Calculated properties

compound & symmetry & case & functional & minimum optical phonon frequency ω_min at the Γ point (imaginary modes negative) [cm-1] \\
\hline
In₂Ga₂N₃As & Pmm2 & - & PET-MAD-S 1.6 (machine-learned potential) & 87.99 \\
marcasite-type ruthenium diantimonide & Pnnm & - & PET-OMat-S+D3(BJ) (machine-learned potential) & 88.88 \\
ordered Ga₀.₈Al₀.₂As & I4̄ & - & PET-MAD-S 1.6+D3(BJ) (machine-learned potential) & 92.02 \\
NiAl₂ & Immm & -0.8% biaxial strain parallel to (001) & DFT (PBEsol) & 215.3 \\
CoCuGa₂ & Pmn2₁ & - & PET-OMat-S (machine-learned potential) & 82.20 \\
BaMg₂Bi₂ & P3̄m1 & - & PET-OMat-S (machine-learned potential) & 47.32 \\
Na₂LiF₃ & P3̄m1 & -1% biaxial strain parallel to (0001) & PET-OMAD-S (machine-learned potential) & 130.3 \\
In2PAs & P-4m2 & - & DFT (PBEsol) & 55.56 \\
BiSbTe₃ & - & 2D form, strained -0.5% along both in-plane axes & DFT (PBEsol) & 43.19 \\
SrSi2 & I4/mmm & - & MACE-MPA-0 (machine-learned potential) & 173.5 \\
GeSi₂ & P3m1 & -0.8% biaxial strain parallel to (112̄0) & PET-OMAD-S (machine-learned potential) & 67.45 \\
ordered Hf₀.₅Ti₀.₅Si₀.₅Ge₀.₅O₄ & I4̄m2 & - & MACE-MPA-0 (machine-learned potential) & 70.16 \\
Zr₄CP₄ & I4/mmm & -0.75% biaxial strain parallel to (001) & SevenNet-0 (machine-learned potential) & 32.12 \\
GaSe & - & sheet, +3% uniaxial strain in its plane, at right angles to a shortest lattice vector, other dimensions held & DFT (PBE) & 53.49 \\
ordered PbS₀.₂₅Se₀.₇₅ & P4/mmm & - & r2SCAN meta-GGA & -48.24 \\
ordered Sn₀.₅Si₀.₅Pb₄ & Cm & - & DFT (PBEsol) & 12.84 \\